Computed values

According to r2SCAN+rVV10, C13H12ClCuN9S (Cmc21, no. 36) has a magnetisation of 0.031 T.

At the r2SCAN meta-GGA level, Ti7Al (Fm-3m) shows an interband ε2 (0.5 eV) of 91, an interband ε2 (0.75 eV) of 50, an interband ε2 (1 eV) of 32, an interband ε2 (1.25 eV) of 31, an interband ε2 (1.5 eV) of 25 and an interband ε2 (2 eV) of 19.

At the r2SCAN+rVV10 level, La5AuSe4 (Immm, no. 71) shows a colour CIELAB (L*) of 56, a colour CIELAB (a*) of 14, a colour CIELAB (b*) of 10 and a colour CIELAB (C*) of 17.

According to r2SCAN meta-GGA, Pt5AuZn6 (Cmmm, no. 65) has a unscreened plasma energy of free electrons of 7.28 eV, a least unscreened plasma energy over polarisations of 6.36 eV, a lowest plasmon of 15.53 eV, a plasmonic quality −ε1/ε2 at 633 nm of 0.48, a sunlight absorbed by an opaque piece of 34 % and a daylight through a 10 nm film of 34 %.

According to r2SCAN+rVV10, CsLiTl2Cl8 (R32, no. 155) has an energy above hull of 65 meV/atom, a cohesive energy of 2.81 eV/atom, a density of 4.01 g/cm³ and a formation energy with spin-orbit coupling of -1.338 eV/atom.

According to r2SCAN meta-GGA, Mg2WRh3 (P4/mmm, no. 123) has a states at Fermi level with spin-orbit coupling of 0.63 per eV per atom and a cohesive energy with spin-orbit coupling of 4.81 eV/atom.

At the r2SCAN+U+rVV10 level, K2VI4Br2 (C2/m, no. 12) shows a formation energy of -1.08 eV/atom.

According to HSE06 hybrid DFT, Na3Tl3FeBr8 (C2/m, no. 12) has a calculated band gap of 3.51 eV.

According to r2SCAN+U+rVV10, LiTl3Mn2Br9 (P-3m1) has a states at the Fermi level of 0.12 per eV per atom.

According to r2SCAN meta-GGA, Sr5Al5Sb (P-6m2, no. 187) has an elastic constant (C11) of 71.9 GPa, an elastic constant (C12) of 23.8 GPa, an elastic constant (C13) of 17.3 GPa, an elastic constant (C33) of 78.8 GPa and an elastic constant (C44) of 20.8 GPa.

According to r2SCAN+rVV10, Ca2SnAs2 (P4/mbm, no. 127) has a states at the Fermi level per eV per atom of its element (Ca 3d) of 0.26, a states at the Fermi level per eV per atom of its element (Sn 5s) of 0.27, a states at the Fermi level per eV per atom of its element (Sn 5p) of 0.21, a states at the Fermi level per eV per atom of its element (As 4s) of 0.016 and a states at the Fermi level per eV per atom of its element (As 4p) of 0.93.

According to HSE06 hybrid DFT, NaOsCl6 (P42/m, no. 84) has a calculated least direct gap of 2.29 eV.

According to r2SCAN+rVV10, Ba3Sn2As4 (P21/c, no. 14) has a formation energy of -1.02 eV/atom.

At the r2SCAN meta-GGA level, Ta4CoAl (P4/mcc, no. 124) shows a mean Bader basin volume (Ta) of 17.2 Å³, a mean Bader basin volume (Co) of 14.3 Å³ and a mean Bader basin volume (Al) of 13.7 Å³.

According to r2SCAN meta-GGA, V5Mo4Mn (P4/mmm, no. 123) has a reflectance (450 nm) of 55 %, a reflectance (550 nm) of 59 %, a reflectance (633 nm) of 59 % and a reflectance (650 nm) of 59 %.

According to r2SCAN+rVV10, SrAu2SnS4 (I222) has a bulk over shear modulus of 3.86, a longitudinal sound speed of 2.71 km/s, a transverse sound speed of 1.19 km/s, a mean sound speed of 1.34 km/s, a Debye temperature of 137 K and a minimum lattice thermal conductivity of 0.33 W/(m K).

At the r2SCAN meta-GGA level, Lu2AlSi2 (Immm, no. 71) shows a colour CIELAB (L*) of 76, a colour CIELAB (a*) of 1, a colour CIELAB (b*) of 0.00 and a colour CIELAB (C*) of 1.

At the r2SCAN+rVV10 level, K3NaAg2P2 (Pm) shows an electrons per atom (filled shells, K 3p) of 6.0, a band centre from the valence band top (filled shells, K 3p) of -14.41 eV, an electrons per atom (filled shells, Ag 4d) of 9.8, a band centre from the valence band top (filled shells, Ag 4d) of -4.21 eV, an electrons per atom (filled shells, P 3p) of 4.5 and a band centre from the valence band top (filled shells, P 3p) of -1.19 eV.

According to r2SCAN meta-GGA, Ni3Rh3Ga2 (Pmmm) has a states at the Fermi level of 0.67 per eV per atom.

According to r2SCAN shifted to the HSE06 gap, Y(OH)2F (P21/m) has a refractive index at long wavelengths of 1.66, an electronic permittivity of 2.76, a refractive index at 589 nm of 1.68, a birefringence at long wavelengths of 0.011, a birefringence at 589 nm of 0.012 and a Abbe number of 70.

At the r2SCAN meta-GGA level, europium(III) vanadate (I41/amd, no. 141) shows a hole mass (in the ab plane) of 6.2 m_e and a hole mass (along c) of 7.3 m_e.

According to HSE06 hybrid DFT, NH4BPO4F (P213, no. 198) has a calculated band gap of 7.82 eV.

According to r2SCAN+rVV10, C12H11Cl2HgNO3 (P-1) has a volume of 10.6 Å³/atom.

At the r2SCAN shifted to the HSE06 gap level, Y3RuO7 (Amm2, no. 38) shows a refractive index at long wavelengths of 2.26, an electronic permittivity of 5.10, a refractive index at 589 nm of 2.41, a birefringence at long wavelengths of 0.012, a birefringence at 589 nm of 0.041 and an onset of direct absorption at 1 per μm of 2.54 eV.